Computed values

crystal; space group; case; theory; remark; result
chalcopyrite CdSiSb2; -; C-for-Sb substitution, at the allowed chemical potentials that minimize its formation energy; r2SCAN+rVV10 with HSE06 band edges; -; formation energy with Fermi level in mid gap 2.47 eV
Ni9O10; P-1; (2-21) surface, top layer O, then Ni9O8; r2SCAN+U; -; "empty surface states below conduction bottom 0.26 eV; tensile surface stress averaged over directions 3.3 N/m"
Lu2Ni3B6; Cmmm; (221) surface, top layer 2 B, then B; r2SCAN; -; tensile surface stress averaged over directions 1.8 N/m
cubic GaP; -; Si-for-Ga substitution next to an O-for-P substitution; r2SCAN; -; "metastable transition level above valence band (+2/+1) 0.78 eV; metastable transition level above valence band (+1/0) 0.46 eV"
YTa6C3S6; C2/m; (010) surface, top layer Ta2CS2, then YTa2CS2; r2SCAN; -; "outer atoms move out from slab middle (C) -0.05 Å; outer atoms move out from slab middle (Ta) -0.28 Å; outer atoms move out from slab middle (S) 0.23 Å"
theta-Al2O3; C2/m; S on O's site, site 4i at 0.16 0 0.61; r2SCAN with HSE06 band edges; further charges may be stable; "unpaired electrons (charge +4) 0.00; unpaired electrons (charge +2) 0.00; unpaired electrons (charge +1) 1; unpaired electrons (charge 0) 0.00"
KCu4As2; R-3m; (01-12) surface, top layer K, then Cu and, on the other side, top layer Cu, then Cu and As; r2SCAN; -; "mean surface energy 0.83 J/m²; mean tensile surface stress averaged over directions 0.2 N/m"
PdBrCl; P21/c; -; r2SCAN+rVV10; -; "nearest neighbours (Pd–Cl) 2.34 Å; nearest neighbours (Pd–Br) 2.44 Å"
Co0.267Ni0.733Al; Pm-3m; statistically disordered mixed crystal; r2SCAN; -; "mean nearest neighbour distances (Ni–Al) 2.48 Å; mean nearest neighbour distances (Co–Al) 2.48 Å"
bixbyite In2O3; Ia-3; vacant In site next to a Ga-for-In substitution; HSE06; "Ga_In–v_In(+2) can rearrange into a lower defect; the host may rearrange around Ga_In–v_In(+2)"; net spin moment (charge +2) 3 μB
Ag2ScInO4; P-3m1; O vacancy, site 2d at 1/3 2/3 0.08; HSE06; further charges may be stable; "transition level above valence band (+2/+1) 0.84 eV; transition level below conduction band (+2/+1) 1.33 eV; transition level above valence band (+1/0) 1.55 eV; transition level below conduction band (+1/0) 0.63 eV"
Zn3BeTe4; I-42m; Fe on Zn's site, site 2a at 0 0 0; HSE06; -; "transition level above valence band (0/-1) 1.83 eV; transition level below conduction band (0/-1) 0.96 eV"
AgMgInF6; P4_2nm; vacant F site, 4c site (0.17, 0.17, 0.5); DD-RSH-CAM; -; "transition level above valence band (+1/-1) 5.22 eV; transition level below conduction band (+1/-1) 2.10 eV"
MgAl2TiO6; R3; vacant Mg site; DD-RSH-CAM; -; "transition level above valence band (-1/-2) 2.74 eV; transition level below conduction band (-1/-2) 4.31 eV"
PaP2; P4/nmm; (001) surface, top layer P, then Pa; r2SCAN; -; outer atoms move out from slab middle (P) 0.07 Å
SrNiC; P4/nmm; -; r2SCAN+rVV10; -; "exfoliation energy 82.9 meV/Å²; exfoliation energy 166 meV/atom; layer states at Fermi level 0.69 per eV per atom; layer work function 3.34 eV; layer net moment 0.64 μB per formula unit"
wurtzite GaN; P6_3mc; Zn-for-Ga substitution next to a Cd-for-Ga substitution; r2SCAN; -; lowest energy found relative to the nearest pair (charge -2, 4.5 Å apart) -0.21 eV
BN; -; C migration by the interstitial mechanism, hexagonal, charge 0, unpaired electrons: 2; r2SCAN; this method missed its lab check; migration barrier (within the (0 0 1) plane) 0.62 eV
zinc-blende GaAs; -; Sn-for-Ga substitution next to a Be-for-Ga substitution; HSE06; -; net spin moment (charge 0) 0 μB
foordite (SnNb2O6); -; Sn vacancy hopping, ion charge: 2, path: the easiest; r2SCAN on a learned potential's paths; -; migration barrier 1.39 eV
Mn4GaAl; P-1; (001) surface, ending in Mn2Ga over Mn2Al; r2SCAN; -; work function 4.34 eV
cotunnite HfO2; -; interstitial H atom, at the allowed chemical potentials that minimize its formation energy; r2SCAN with HSE06 band edges; -; formation energy with Fermi level in mid gap 1.45 eV
MgZnSe2; P3m1; Li on Mg's site; r2SCAN+rVV10 with HSE06 band edges; further charges may be stable; "zero phonon line (electron capture at charge 0) 2.22 eV; relaxation energy (electron capture at charge 0) 0.49 eV; mean phonon energy (electron capture at charge 0) 30 meV; lower bound on the Huang Rhys factor (electron capture at charge 0) 16.2; classical barrier to nonradiative capture (electron capture at charge 0) 1.52 eV; emission peak if radiative (electron capture at charge 0) 1.73 eV"
PbB4O7; Pmn2_1; N-for-O substitution, crystallographic site 4b, atomic coordinates (0.22, 0.87, 0.32); r2SCAN with HSE06 band edges; -; "transition level above valence band (0/-1) 1.62 eV; transition level below conduction band (0/-1) 4.01 eV"